DFT results

Within PET-OMat-S (machine-learned potential), Zn substituting for In (Zn(In)) in Ba5InPt2 [No. 69] (on 1 of 4 sublattice sites) is found to have a ΔE_sub of 0.69 eV.